{"compound": "orthorhombic SrCa3Si2", "space_group": "Pmc21, No. 26", "method": "r2SCAN", "mean on-site force constant Φii of Sr [N/m]": 57, "mean on-site force constant Φii of Ca [N/m]": 65, "mean on-site force constant Φii of Si [N/m]": 71}
{"compound": "orthorhombic K2PdBrCl3", "space_group": "Amm2, No. 38", "method": "r2SCAN+rVV10", "mean on-site force constant Φii of K [N/m]": 32, "mean on-site force constant Φii of Pd [N/m]": 216, "mean on-site force constant Φii of Br [N/m]": 74, "mean on-site force constant Φii of Cl [N/m]": 78}
{"compound": "cubic Hf3SiO8", "space_group": "P-43m, No. 215", "method": "r2SCAN", "mean on-site force constant Φii of Hf [N/m]": 383, "mean on-site force constant Φii of Si [N/m]": 573, "mean on-site force constant Φii of O [N/m]": 273}
{"compound": "monoclinic Mn2NbO3(PO4)", "space_group": "Cm, No. 8", "method": "r2SCAN+U", "mean on-site force constant Φii of Mn [N/m]": 134, "mean on-site force constant Φii of Nb [N/m]": 683, "mean on-site force constant Φii of P [N/m]": 959, "mean on-site force constant Φii of O [N/m]": 286}
{"compound": "BaSm2ZnO5", "space_group": "Pnma", "method": "r2SCAN", "mean on-site force constant Φii of Ba [N/m]": 82, "mean on-site force constant Φii of Sm [N/m]": 246, "mean on-site force constant Φii of Zn [N/m]": 166, "mean on-site force constant Φii of O [N/m]": 138}
{"compound": "tetragonal CuNiFeF6", "space_group": "P42nm, No. 102", "method": "r2SCAN+U", "mean on-site force constant Φii of Cu [N/m]": 175, "mean on-site force constant Φii of Ni [N/m]": 225, "mean on-site force constant Φii of Fe [N/m]": 206, "mean on-site force constant Φii of F [N/m]": 107}
{"compound": "Ag2GeSeS2", "space_group": "Cmc21", "method": "r2SCAN", "mean on-site force constant Φii of Ag [N/m]": 44, "mean on-site force constant Φii of Ge [N/m]": 216, "mean on-site force constant Φii of Se [N/m]": 113, "mean on-site force constant Φii of S [N/m]": 136}
{"compound": "GaAl(PO4)2", "space_group": "C2", "method": "r2SCAN", "mean on-site force constant Φii of Ga [N/m]": 401, "mean on-site force constant Φii of Al [N/m]": 475, "mean on-site force constant Φii of P [N/m]": 1072, "mean on-site force constant Φii of O [N/m]": 400}
{"compound": "tetragonal Ba3Sr9Al4O16F4", "space_group": "P422, No. 89", "method": "r2SCAN", "mean on-site force constant Φii of Ba [N/m]": 106, "mean on-site force constant Φii of Sr [N/m]": 131, "mean on-site force constant Φii of Al [N/m]": 446, "mean on-site force constant Φii of O [N/m]": 173, "mean on-site force constant Φii of F [N/m]": 76}
{"compound": "orthorhombic Ba2ZnAs2", "space_group": "Cmc21, No. 36", "method": "r2SCAN+rVV10", "mean on-site force constant Φii of Ba [N/m]": 67, "mean on-site force constant Φii of Zn [N/m]": 75, "mean on-site force constant Φii of As [N/m]": 85}
{"compound": "cubic ReBe22", "space_group": "Fd-3m, No. 227", "method": "r2SCAN", "mean on-site force constant Φii of Re [N/m]": 314, "mean on-site force constant Φii of Be [N/m]": 151}
{"compound": "ScAlO3 perovskite", "space_group": "Pnma, No. 62", "method": "r2SCAN", "mean on-site force constant Φii of Sc [N/m]": 254, "mean on-site force constant Φii of Al [N/m]": 331, "mean on-site force constant Φii of O [N/m]": 248}
{"compound": "ilmenite-type TiSnO3", "space_group": "R-3", "method": "r2SCAN+rVV10", "mean on-site force constant Φii of Ti [N/m]": 332, "mean on-site force constant Φii of Sn [N/m]": 168, "mean on-site force constant Φii of O [N/m]": 198}
{"compound": "TiAuAl", "space_group": "P63/mmc", "method": "r2SCAN", "mean on-site force constant Φii of Ti [N/m]": 114, "mean on-site force constant Φii of Au [N/m]": 130, "mean on-site force constant Φii of Al [N/m]": 124}
{"compound": "tetragonal BaCaMn2O5", "space_group": "P4/mmm, No. 123", "method": "r2SCAN+U", "mean on-site force constant Φii of Ba [N/m]": 125, "mean on-site force constant Φii of Ca [N/m]": 132, "mean on-site force constant Φii of Mn [N/m]": 298, "mean on-site force constant Φii of O [N/m]": 163}
{"compound": "orthorhombic CsTbCdTe3", "space_group": "Cmcm, No. 63", "method": "r2SCAN+rVV10", "mean on-site force constant Φii of Cs [N/m]": 24, "mean on-site force constant Φii of Tb [N/m]": 85, "mean on-site force constant Φii of Cd [N/m]": 82, "mean on-site force constant Φii of Te [N/m]": 82}
{"compound": "orthorhombic Ti3TaC4", "space_group": "Cmmm, No. 65", "method": "r2SCAN", "mean on-site force constant Φii of Ti [N/m]": 256, "mean on-site force constant Φii of Ta [N/m]": 324, "mean on-site force constant Φii of C [N/m]": 258}
{"compound": "rhombohedral BiAlO3", "method": "r2SCAN", "mean on-site force constant Φii of Bi [N/m]": 193, "mean on-site force constant Φii of Al [N/m]": 280, "mean on-site force constant Φii of O [N/m]": 199}
{"compound": "cubic BaSr3F8", "space_group": "Pm-3m, No. 221", "method": "r2SCAN", "mean on-site force constant Φii of Ba [N/m]": 143, "mean on-site force constant Φii of Sr [N/m]": 122, "mean on-site force constant Φii of F [N/m]": 69}
{"compound": "monoclinic NaBaBO3", "space_group": "C2/m, No. 12", "method": "r2SCAN", "mean on-site force constant Φii of Na [N/m]": 58, "mean on-site force constant Φii of Ba [N/m]": 111, "mean on-site force constant Φii of B [N/m]": 607, "mean on-site force constant Φii of O [N/m]": 274}
{"compound": "cubic MgHg3Te4", "space_group": "P-43m, No. 215", "method": "r2SCAN+rVV10", "mean on-site force constant Φii of Mg [N/m]": 79, "mean on-site force constant Φii of Hg [N/m]": 62, "mean on-site force constant Φii of Te [N/m]": 101}
{"compound": "monoclinic Fe2Ge3O8", "space_group": "C2/m, No. 12", "method": "r2SCAN+U", "mean on-site force constant Φii of Fe [N/m]": 161, "mean on-site force constant Φii of Ge [N/m]": 443, "mean on-site force constant Φii of O [N/m]": 254}
{"compound": "Tl2SiS3", "space_group": "P-1", "method": "r2SCAN+rVV10", "mean on-site force constant Φii of Tl [N/m]": 28, "mean on-site force constant Φii of Si [N/m]": 301, "mean on-site force constant Φii of S [N/m]": 134}
{"compound": "orthorhombic SrIn2Se4", "space_group": "Cccm, No. 66", "method": "r2SCAN+rVV10", "mean on-site force constant Φii of Sr [N/m]": 53, "mean on-site force constant Φii of In [N/m]": 143, "mean on-site force constant Φii of Se [N/m]": 103}
{"compound": "triclinic C10H10CuN6O6", "space_group": "P-1, No. 2", "method": "r2SCAN+rVV10", "mean on-site force constant Φii of Cu [N/m]": 219, "mean on-site force constant Φii of C [N/m]": 815, "mean on-site force constant Φii of O [N/m]": 379, "mean on-site force constant Φii of N [N/m]": 725, "mean on-site force constant Φii of H [N/m]": 228}
{"compound": "orthorhombic K2NaInP2", "space_group": "Ibam, No. 72", "method": "r2SCAN+rVV10", "mean on-site force constant Φii of K [N/m]": 27, "mean on-site force constant Φii of Na [N/m]": 47, "mean on-site force constant Φii of In [N/m]": 125, "mean on-site force constant Φii of P [N/m]": 89}
{"compound": "rhombohedral SrBi2Se4", "space_group": "R-3m, No. 166", "method": "r2SCAN+rVV10", "mean on-site force constant Φii of Sr [N/m]": 85, "mean on-site force constant Φii of Bi [N/m]": 85, "mean on-site force constant Φii of Se [N/m]": 74}
{"compound": "monoclinic BaZnB2O5", "space_group": "C2, No. 5", "method": "r2SCAN", "mean on-site force constant Φii of Ba [N/m]": 97, "mean on-site force constant Φii of Zn [N/m]": 196, "mean on-site force constant Φii of B [N/m]": 627, "mean on-site force constant Φii of O [N/m]": 343}
{"compound": "trigonal LaCuZnP2", "space_group": "P3m1, No. 156", "method": "r2SCAN", "mean on-site force constant Φii of La [N/m]": 131, "mean on-site force constant Φii of Cu [N/m]": 49, "mean on-site force constant Φii of Zn [N/m]": 82, "mean on-site force constant Φii of P [N/m]": 134}
{"compound": "Cu3PS4", "space_group": "I-42m", "method": "r2SCAN", "mean on-site force constant Φii of Cu [N/m]": 68, "mean on-site force constant Φii of P [N/m]": 275, "mean on-site force constant Φii of S [N/m]": 164}
{"compound": "triclinic AgCo2F6", "space_group": "P-1, No. 2", "method": "r2SCAN+U", "mean on-site force constant Φii of Ag [N/m]": 146, "mean on-site force constant Φii of Co [N/m]": 218, "mean on-site force constant Φii of F [N/m]": 90}
{"compound": "K2ZnSi2O6", "space_group": "C2221", "method": "r2SCAN", "mean on-site force constant Φii of K [N/m]": 38, "mean on-site force constant Φii of Zn [N/m]": 202, "mean on-site force constant Φii of Si [N/m]": 743, "mean on-site force constant Φii of O [N/m]": 313}